r2SCAN+rVV10//rev-vdW-DF2 run on reaction Co(acac)3(g) + 2 SiH3N(CH3)2(g) → CoSi2(s) + 2 HN(CH3)2(g) + 2 CH3CCH(g) + 3 CH2CO(g) + 3 CO(g) + 11/2 H2(g), acac: acetylacetonate (remark: this method missed its lab check, putting depositions too far uphill) finished: ΔEel for the reaction = 13.90 eV, reaction free energy at 200 °C with each gas at 1 bar = 3.57 eV, reaction free energy at 300 °C with each gas at 1 bar = 1.71 eV, reaction free energy at 400 °C with each gas at 1 bar = -0.15 eV
rev-vdW-DF2 run on reaction Ir(MeCp)(cod)(g) + 75/2 O3(g) → Ir(s) + 14 CO2(g) + 75/2 O2(g) + 19/2 H2O(g), cod: 1,5-cyclooctadiene (remark: this method missed its lab check, putting depositions too far uphill) finished: ΔEel for the reaction = -127.19 eV, reaction free energy at 200 °C with each gas at 1 bar = -142.39 eV, reaction free energy at 300 °C with each gas at 1 bar = -145.69 eV, reaction free energy at 400 °C with each gas at 1 bar = -148.91 eV
optB88-vdW//rev-vdW-DF2 run on reaction Ir(C2H4)2Cp(g) + 2 Al(CH3)3(g) → IrAl(s) + AlCp(g) + 7/2 C2H4(g) + 3 CH4(g) (remark: this method missed its lab check, putting depositions too far uphill) finished: ΔEel for the reaction = -1.60 eV, reaction free energy at 200 °C with each gas at 1 bar = -4.13 eV, reaction free energy at 300 °C with each gas at 1 bar = -4.63 eV, reaction free energy at 400 °C with each gas at 1 bar = -5.12 eV
RPBE//rev-vdW-DF2 run on reaction Ru(CH2CHCHCH2)(PhEt)(g) + 2 (CH3)3CNH2(g) → Ru(s) + 9 C2H4(g) + 2 HCN(g), PhEt: ethylbenzene (remark: this method missed its lab check, putting depositions too far uphill) finished: ΔEel for the reaction = 6.96 eV, reaction free energy at 200 °C with each gas at 1 bar = -0.22 eV, reaction free energy at 300 °C with each gas at 1 bar = -1.55 eV, reaction free energy at 400 °C with each gas at 1 bar = -2.86 eV
r2SCAN+rVV10//rev-vdW-DF2 run on reaction 2 Al(CH3CH(CH2)CH3)3(g) + Cu(acac)2(g) → CuAl2(s) + 2 Hacac(g) + 6 CH3C(CH2)CH3(g) + 2 H2(g), Hacac: acetylacetone (enol), acac: acetylacetonate (remark: this method missed its lab check, putting depositions too far uphill) finished: ΔEel for the reaction = 3.17 eV, reaction free energy at 200 °C with each gas at 1 bar = -2.64 eV, reaction free energy at 300 °C with each gas at 1 bar = -3.70 eV, reaction free energy at 400 °C with each gas at 1 bar = -4.75 eV
optB88-vdW//rev-vdW-DF2 run on the reaction Ni(CH2CHCH2)Cp(g) + Si2H6(g) → NiSi2(s) + CpH(g) + CH3CHCH2(g) + 2 H2(g) (remark: this method missed its lab check, putting depositions too far uphill) finished: ΔEel for the reaction = -2.27 eV, reaction free energy at 200 °C with each gas at 1 bar = -3.31 eV, reaction free energy at 300 °C with each gas at 1 bar = -3.53 eV, reaction free energy at 400 °C with each gas at 1 bar = -3.75 eV
r2SCAN+rVV10//rev-vdW-DF2 run on reaction Co(iPr-amd)2(g) + AlI3(g) → CoAl(s) + 2 CH3CN(g) + 7/2 C2H4(g) + 2 HCN(g) + 3/2 I2(g) + 3 CH4(g), iPr-amd: N,N'-diisopropylacetamidinate (remark: this method missed its lab check, putting depositions too far uphill) finished: ΔEel for the reaction = 9.33 eV, reaction free energy at 200 °C with each gas at 1 bar = 0.99 eV, reaction free energy at 300 °C with each gas at 1 bar = -0.56 eV, reaction free energy at 400 °C with each gas at 1 bar = -2.08 eV
rev-vdW-DF2 run on reaction Mo(N(CH3)2)4(g) + 3 Zn(C2H5)2(g) → Mo(s) + 3 Zn(g) + HN(CH3)2(g) + 15/2 C2H4(g) + 3 HCN(g) + 7 H2(g) (remark: this method missed its lab check, putting depositions too far uphill) finished: ΔEel for the reaction = 12.05 eV, reaction free energy at 200 °C with each gas at 1 bar = -1.07 eV, reaction free energy at 300 °C with each gas at 1 bar = -3.39 eV, reaction free energy at 400 °C with each gas at 1 bar = -5.70 eV
rev-vdW-DF2 run on reaction Ni(iPr-dad)2(g) + 3 AlH3(N(CH3)3)(g) → NiAl3(s) + 4 CH3CH(CH3)NCH2(g) + 3 N(CH3)3(g) + 5/2 H2(g), iPr-dad: 1,4-diisopropyl-1,4-diazabutadiene (remark: this method missed its lab check, putting depositions too far uphill) finished: ΔEel for the reaction = -0.67 eV, reaction free energy at 200 °C with each gas at 1 bar = -4.71 eV, reaction free energy at 300 °C with each gas at 1 bar = -5.54 eV, reaction free energy at 400 °C with each gas at 1 bar = -6.37 eV
optB88-vdW//rev-vdW-DF2 run on the reaction MoO2Cl2(g) + 5/2 Si2H6(g) → MoSi2(s) + SiCl2(g) + 2 SiO(g) + 15/2 H2(g) (remark: this method missed its lab check, putting depositions too far uphill) finished: ΔEel for the reaction = 1.34 eV, reaction free energy at 200 °C with each gas at 1 bar = -2.81 eV, reaction free energy at 300 °C with each gas at 1 bar = -3.59 eV, reaction free energy at 400 °C with each gas at 1 bar = -4.38 eV
RPBE//rev-vdW-DF2 run on reaction Cu(P(CH3)3)Cp(g) → Cu(s) + P(CH3)3(g) + 5/2 C2H2(g) (remark: this method missed its lab check, putting depositions too far uphill) finished: ΔEel for the reaction = 4.47 eV, reaction free energy at 200 °C with each gas at 1 bar = 2.35 eV, reaction free energy at 300 °C with each gas at 1 bar = 1.96 eV, reaction free energy at 400 °C with each gas at 1 bar = 1.57 eV
rev-vdW-DF2 run on the reaction 2 RuSi(s) + SiH3CH3(g) → Ru2Si3(s) + H2(g) + CH4(g) (remark: not checked against measurements) finished: ΔEel for the reaction = -1.07 eV, reaction free energy at 200 °C with each gas at 1 bar = -1.46 eV, reaction free energy at 300 °C with each gas at 1 bar = -1.54 eV, reaction free energy at 400 °C with each gas at 1 bar = -1.63 eV
RPBE//rev-vdW-DF2 run on reaction 3 Al(CH3CH(CH2)CH3)3(g) + RhF6(g) → RhAl(s) + 2 AlF3(g) + 9 CH3C(CH2)CH3(g) + 9/2 H2(g) (remark: this method missed its lab check, putting depositions too far uphill) finished: ΔEel for the reaction = -12.37 eV, reaction free energy at 200 °C with each gas at 1 bar = -21.86 eV, reaction free energy at 300 °C with each gas at 1 bar = -23.55 eV, reaction free energy at 400 °C with each gas at 1 bar = -25.25 eV
optB88-vdW//rev-vdW-DF2 run on reaction 2 NiCp2(g) + Si2H6(g) → Ni2Si(s) + cyclo[CH(SiH3)CHCHCHCH](g) + 3 CpH(g) (remark: this method missed its lab check, putting depositions too far uphill) finished: ΔEel for the reaction = -3.57 eV, reaction free energy at 200 °C with each gas at 1 bar = -4.05 eV, reaction free energy at 300 °C with each gas at 1 bar = -4.18 eV, reaction free energy at 400 °C with each gas at 1 bar = -4.30 eV
rev-vdW-DF2 run on the reaction 2/3 AlH3(N(CH3)3)(g) + 1/2 [NiCl2]2(g) → Ni(s) + 2/3 AlCl3(g) + 2/3 N(CH3)3(g) + H2(g) (remark: this method missed its lab check, putting depositions too far uphill) finished: ΔEel for the reaction = -2.88 eV, reaction free energy at 200 °C with each gas at 1 bar = -3.44 eV, reaction free energy at 300 °C with each gas at 1 bar = -3.55 eV, reaction free energy at 400 °C with each gas at 1 bar = -3.65 eV
rev-vdW-DF2 run on the reaction 39 NiSi(s) + Ni(iPr-dad)2(g) → 20 Ni2Si(s) + Si3N4(s) + 16 SiC(s) + 16 H2(g), iPr-dad: 1,4-diisopropyl-1,4-diazabutadiene (remark: this method missed its lab check, putting depositions too far uphill) finished: ΔEel for the reaction = -6.85 eV, reaction free energy at 200 °C with each gas at 1 bar = -18.07 eV, reaction free energy at 300 °C with each gas at 1 bar = -19.72 eV, reaction free energy at 400 °C with each gas at 1 bar = -21.34 eV